First-principles data

| Compound | Symmetry | System | Theory | Remark | Result |
|---|---|---|---|---|---|
| Fe3Ir | P63/mmc | +3% biaxial strain in the (0001) plane | vdW-DF3-opt2 | - | density of states within about 0.2 eV of the Fermi level 1.323 states/eV per atom |
| W2Co3Al3 | P4mm | - | DFT-PBEsol | - | density of states within about 0.2 eV of the Fermi level 0.820 states/eV per atom |
| TiW3C2N2 | P3m1 | on the lattice of CrW3C2N2 | AM05 | - | density of states within about 0.2 eV of the Fermi level 0.427 states/eV per atom; largest spin moment on one atom 0.001 μB |
| TiNi2Si6 | Immm | +1% biaxial strain in the (010) plane | DFT-PBEsol | - | density of states within about 0.2 eV of the Fermi level 0.454 states/eV per atom; energy relative to the unstrained cell 1.462 meV/atom; mean in-plane stress, positive in tension 1.645 GPa |
| Y2WMoGe2C | Cm | -1.5% uniaxial strain along [001] | MGGAC | doubtful: the average over energy may be far from the value at the Fermi level itself, and can even change the other way | density of states within about 0.2 eV of the Fermi level 0.258 states/eV per atom |
| Ir4CuAl3 | Pmmm | at 1.5 GPa | DFT-r2SCAN | - | density of states within about 0.2 eV of the Fermi level 0.364 states/eV per atom |
| MnGa2Al6 | P-62m | - | DFT (LDA) | doubtful | density of states within about 0.2 eV of the Fermi level 0.313 states/eV per atom |
| Mg2CdY3Cu3 | Amm2 | -2.25% biaxial strain in the (001) plane, other dimensions held | DFT-PBEsol | - | density of states within about 0.2 eV of the Fermi level 0.776 states/eV per atom; energy relative to the unstrained cell 10.91 meV/atom; mean in-plane stress, positive in tension -3.970 GPa |
| PdNb2Se6 | C2/m | -0.5% biaxial strain in the (100) plane | SG4 | - | density of states within about 0.2 eV of the Fermi level 0.226 states/eV per atom |
| Fe3Ni | R-3m | - | MS0 | - | density of states within about 0.2 eV of the Fermi level 0.606 states/eV per atom; mean Fermi velocity 4.593 10⁵ m/s; spin polarisation near the Fermi level -48.24 %; largest spin moment on one atom 2.668 μB |
| Zr2GaB | R-3m | -1% biaxial strain in the (11-20) plane | optB88-vdW | - | density of states within about 0.2 eV of the Fermi level 0.474 states/eV per atom; mean Fermi velocity 4.599 10⁵ m/s |
| ScTa2Ga4 | I4/mmm | -1.5% biaxial strain in the (001) plane | DFT-r2SCAN | - | density of states within about 0.2 eV of the Fermi level 0.346 states/eV per atom; energy relative to the unstrained cell 7.281 meV/atom; mean in-plane stress, positive in tension -4.654 GPa |